Simulation summary

We ran DFT-r2SCAN on O in an interstitial site at the commensurate MoSi2(110)/TiN(111) interface, MoSi2 in its tetragonal form and TiN with N termination (Γ = 1/0.71 atoms/nm², 4:9 interface supercell, twisted by 0.1°, TiN lattice strained 0.9% and 0.6%) (remark: not checked against measurements; an idealized interface, with no sites tried inside the TiN) and found that its segregation energy from an interstitial site in bulk MoSi2 (negative if bound) (most stable site) is -3.62 eV.

When a Zn atom (bonded to 3 O; to 4 O without the defect; 2.56 Å from the defect) at an O vacancy (charge +2; the missing O was bonded to 3 In and 1 Zn; nearest metals In at 2.3 Å, In at 2.3 Å, Zn at 2.6 Å, In at 2.6 Å and In at 3.7 Å) in amorphous InGaZnO_x (In/Ga/Zn molar ratio 5/1/3) is calculated with HSE06 on r²SCAN geometries (remark: such values missed their lab check; a learned potential made the glass), the quadrupole coupling C_Q of ⁶⁷Zn is 42.1 MHz.